First-principles data

compound, case, functional, remark, result
O vacancy with 2 H atoms added near the interface between amorphous SiO2 and monolayer MoS2, 1.8 Å from interface 1 on the amorphous SiO2 side, HISS, one site in one model; not checked against measurements, "reaction energy for passivation exchanging atoms with gas-phase H2, Fermi level at mid-gap of monolayer MoS2, exothermic negative -1.77 eV"
V_In–2H complex near the a-Al2O3/bixbyite In2O3(001) interface, depth into In2O3 (bixbyite) from interface 1: 3.7 Å, HSE06, one site in one model; not checked against measurements, defect passivation energy for atom exchange with H2 molecules at a mid-gap Fermi level in bixbyite-type In2O3 (negative when exothermic) -5.29 eV
Ga vacancy with added 3 H near the interface of Al2O3 on As-terminated In0.5Ga0.5As(001), "5.4 Å beneath the top (001) surface of In0.5Ga0.5As, As-terminated, in contact with Al2O3, interface 1", r2SCAN, one site in one model; the defect moves or rebonds away from this site; not checked against measurements, "ΔE_rxn for passivation at E_F = (E_C + E_V)/2 of In0.5Ga0.5As (molecular H2 reservoir, negative = exothermic) -0.99 eV"
"•N≡Ga3 dangling bond with an added H, near the interface of Si3N4 on polar-face GaN", "in the GaN, 1.0 Å away from interface 2 with Si3N4, nitrogen face (000-1)", r2SCAN, one site in one model; a lower structure may be missing; not checked against measurements, "ΔE_rxn for passivation at E_F = (E_C + E_V)/2 of GaN (molecular H2 reservoir, negative = exothermic) -2.09 eV"
C_O + H near the interface of amorphous Al2O3 on amorphous InGa3Zn2O8, 1.0 Å from interface 1 on the amorphous InGa3Zn2O8 side, r2SCAN, one site in one model; includes a wider rearrangement of the stack; an unsure charge correction; the passivant doesn't stay bonded at the defect; its depth differs with its charge; not checked against measurements, "energy of reaction for passivation, atoms referenced to H2 molecules, Fermi energy at midgap of a-InGa3Zn2O8 (negative = exothermic) -1.55 eV"
oxygen vacancy with incorporated hydrogen near the interface between amorphous Al2O3 and the amorphous In3GaZn2O8 beneath it, 5.2 Å from interface 1 on the amorphous Al2O3 side, r2SCAN, one site in one model; the defect moves or rebonds away from this site; a lower state of another sort isn't counted; a lower structure may be missing; the passivant doesn't stay bonded at the defect; includes a wider rearrangement of the stack; not checked against measurements, "energy of reaction for passivation, atoms referenced to H2 molecules, Fermi energy at midgap of a-In3GaZn2O8 (negative = exothermic) -1.64 eV"
N on O's site with added H near the interface of amorphous Al2O3 on amorphous InGaZnO4, 2.7 Å into the amorphous Al2O3 from interface 1, HSE06, one site in one model; includes a wider rearrangement of the stack; an unsure charge correction; the passivant doesn't stay bonded at the defect; its depth differs with its charge; not checked against measurements, "energy of reaction for passivation, atoms referenced to H2 molecules, Fermi energy at midgap of a-InGaZnO4 (negative = exothermic) -1.64 eV"
near-interface Se vacancy with one extra H atom in the a-Al2O3/1L WSe2 stack, "within 1L WSe2, 1.6 Å away from interface no. 1", r²SCAN+rVV10, one site in one model; includes a wider rearrangement of the stack; the passivant doesn't stay bonded at the defect; the defect moves or rebonds away from this site; its depth differs with its charge; not checked against measurements, "reaction energy for passivation exchanging atoms with gas-phase H2, Fermi level at mid-gap of monolayer WSe2, exothermic negative -0.48 eV"
V_Si + 4 H near the HfO2/Si(001) interface, "in the silicon, 3.1 Å away from interface 1 with HfO2, top (001) face", r2SCAN, one site in one model; includes a wider rearrangement of the stack; its rebonding leaves an atom further out short of a bond; not checked against measurements, passivation energy relative to H2 molecules (negative if exothermic) with the Fermi level at Si midgap -2.34 eV
S vacancy with added H near the interface of h-BN on monolayer MoS2, "within 1L MoS2, 1.5 Å away from interface no. 1", r²SCAN+rVV10, one site in one model; the defect moves or rebonds away from this site; includes a wider rearrangement of the stack; not checked against measurements, "reaction energy for passivation exchanging atoms with gas-phase H2, Fermi level at mid-gap of monolayer MoS2, exothermic negative -0.36 eV"
a Si vacancy with added 3 H near the interface of SiO2 on 4H-SiC(11-20), 2.3 Å into the 4H-SiC from interface 1, HISS, one site in one model; the defect moves or rebonds away from this site; its rebonding leaves an atom further out short of a bond; not checked against measurements, passivation energy E_pass vs. H2 molecules at E_F = E_v + E_g/2 of 4H-SiC (exothermic if negative) -4.34 eV